NaKC2 (Pnma) / r2SCAN meta-GGA / nearest neighbours (C–C): 1.26 Å / nearest neighbours (Na–C): 2.60 Å / nearest neighbours (K–C): 3.04 Å
Pb2Cs2ICl5 (Amm2) / r²SCAN+rVV10 / nearest neighbours (Pb–Cl): 2.80 Å / nearest neighbours (Pb–I): 3.17 Å / nearest neighbours (Cs–Cl): 3.47 Å
HTeO3 (Pna2_1) / r²SCAN+rVV10 / nearest neighbours (H–O): 0.99 Å / nearest neighbours (Te–O): 1.87 Å
NaCl-type AmP / r2SCAN meta-GGA / nearest neighbours (Am–P): 2.89 Å
Zn5PdNi4 (P4/mmm) / r2SCAN meta-GGA / nearest neighbours (Ni–Zn): 2.47 Å / nearest neighbours (Pd–Zn): 2.61 Å
Pb2BaP2 (R-3m) / r²SCAN+rVV10 / nearest neighbours (Pb–P): 2.81 Å / nearest neighbours (Ba–P): 3.20 Å
NiCa3Sr (Pmn2_1) / r²SCAN+rVV10 / nearest neighbours (Ca–Ni): 2.71 Å / nearest neighbours (Sr–Ni): 2.89 Å
Ag3Ga(PO4)2 (C2/m) / r2SCAN meta-GGA / nearest neighbours (P–O): 1.51 Å / nearest neighbours (Ga–O): 1.94 Å / nearest neighbours (Ag–O): 2.16 Å
CuSi (Pnma) / r2SCAN meta-GGA / nearest neighbours (Si–Si): 2.38 Å / nearest neighbours (Cu–Si): 2.40 Å
NbTiSr2O6 (P4/mmm) / r²SCAN+U / nearest neighbours (Ti–O): 1.97 Å / nearest neighbours (Nb–O): 1.99 Å / nearest neighbours (Sr–O): 2.73 Å
Ga2AgNb (P4/mmm) / r2SCAN meta-GGA / nearest neighbours (Ag–Ga): 2.80 Å / nearest neighbours (Nb–Ga): 2.80 Å
TaCrLaO6 (P-31c) / r²SCAN+U / nearest neighbours (Cr–O): 1.92 Å / nearest neighbours (Ta–O): 1.98 Å / nearest neighbours (La–O): 2.45 Å
NpMnSr2O6 (P2_1/c) / r²SCAN+U / nearest neighbours (Np–O): 2.08 Å / nearest neighbours (Mn–O): 2.13 Å / nearest neighbours (Sr–O): 2.52 Å
GaZnCu2S4 (I-42m) / r2SCAN meta-GGA / nearest neighbours (Cu–S): 2.28 Å / nearest neighbours (Ga–S): 2.29 Å / nearest neighbours (Zn–S): 2.33 Å
BaAgTeF (P4/nmm) / r²SCAN+rVV10 / nearest neighbours (Ba–F): 2.66 Å / nearest neighbours (Ag–Te): 2.88 Å
Y5AsP4 (Immm) / r2SCAN meta-GGA / nearest neighbours (Y–P): 2.83 Å / nearest neighbours (Y–As): 2.86 Å
Tl4AgZn3F12 (Im-3m) / r2SCAN meta-GGA / nearest neighbours (Zn–F): 1.97 Å / nearest neighbours (Ag–F): 2.21 Å / nearest neighbours (Tl–F): 2.96 Å
Cs5AsS4Br2 (Amm2) / r²SCAN+rVV10 / nearest neighbours (As–S): 2.17 Å / nearest neighbours (Cs–S): 3.37 Å / nearest neighbours (Cs–Br): 3.50 Å
In2Ni2Sc (P-3m1) / r2SCAN meta-GGA / nearest neighbours (Ni–In): 2.58 Å / nearest neighbours (Sc–Ni): 2.65 Å
CaSb3Se6 (P2_1/m) / r²SCAN+rVV10 / nearest neighbours (Sb–Se): 2.63 Å / nearest neighbours (Ca–Se): 3.01 Å
Au2Ag3Sr8 (Cmmm) / r2SCAN meta-GGA / nearest neighbours (Sr–Au): 3.31 Å / nearest neighbours (Sr–Ag): 3.33 Å
HgLiSCl (R3m) / r²SCAN+rVV10 / nearest neighbours (Li–Cl): 2.45 Å / nearest neighbours (Hg–S): 2.46 Å / nearest neighbours (Li–S): 2.46 Å
Zn6MgSc5 (Immm) / r2SCAN meta-GGA / nearest neighbours (Sc–Zn): 2.84 Å / nearest neighbours (Mg–Zn): 2.85 Å
In6Pt4Y (I-42m) / r2SCAN meta-GGA / nearest neighbours (Pt–In): 2.64 Å / nearest neighbours (Y–Pt): 3.18 Å
TaRbOBr2Cl2 (C2) / r²SCAN+rVV10 / nearest neighbours (Ta–O): 1.82 Å / nearest neighbours (Ta–Cl): 2.40 Å / nearest neighbours (Ta–Br): 2.54 Å / nearest neighbours (Rb–Cl): 3.31 Å
Co2PuSi2 (I4/mmm) / r2SCAN meta-GGA / nearest neighbours (Co–Si): 2.25 Å / nearest neighbours (Pu–Si): 3.01 Å
MnSbO6P (Pbcn) / r²SCAN+U / nearest neighbours (P–O): 1.52 Å / nearest neighbours (Sb–O): 1.95 Å / nearest neighbours (Mn–O): 2.14 Å
Ce3Ba4O10 (I4/mmm) / r2SCAN meta-GGA / nearest neighbours (Ce–O): 2.22 Å / nearest neighbours (Ba–O): 2.52 Å
WHf2Si2 (P4/mbm) / r2SCAN meta-GGA / nearest neighbours (Si–Si): 2.40 Å / nearest neighbours (W–Si): 2.61 Å / nearest neighbours (Hf–Si): 2.64 Å
C13H9N5O2 (P-1) / r²SCAN+rVV10 / nearest neighbours (C–H): 1.08 Å / nearest neighbours (O–N): 1.23 Å / nearest neighbours (N–N): 1.30 Å / nearest neighbours (C–N): 1.33 Å
CuLuOS (P4/nmm) / r2SCAN meta-GGA / nearest neighbours (Lu–O): 2.18 Å / nearest neighbours (Cu–S): 2.39 Å
LiScC2N4 (Pbcn) / r2SCAN meta-GGA / nearest neighbours (C–N): 1.21 Å / nearest neighbours (Sc–N): 2.17 Å / nearest neighbours (Li–N): 2.21 Å